Simulation summary

* orthorhombic NaOH: rev-vdW-DF2 magnetic moment 0.00 μB/atom
* Sr2CrRuO6 (Cmc21): DFT (r2SCAN) ΔHf -2.40 eV/atom
* SnGe2As3 (Cm): optB86b-vdW ΔHf -0.01 eV/atom
* Mn5Be2CN (Pmm2): r2SCAN+rVV10 magnetic moment 0.41 μB/atom